First-principles data

We ran ωB97M-V//ωB97X-D3(BJ) on gaseous TaF3(NH2) (name: amidotrifluorotantalum) (remark: not checked against measurements) and found that its IE_v is 7.96 eV, its AIE is 6.80 eV, its vertical electron affinity (VEA) is 0.33 eV, its adiabatic electron affinity is 1.47 eV and its E(neutral) − E(anion) at the anion's equilibrium geometry is 1.92 eV.
We ran r2SCAN-D4//ωB97X-D3(BJ) on gaseous SiBr2 (name: dibromosilylene) (remark: this method's mean absolute error is over its lab check's limit) and found that its IE_v is 9.40 eV.